Simulation summary

With r2SCAN, we obtain for Cr23C6-type Al₃B₆Ni₂₀ a formation energy per atom of -0.40 eV per atom.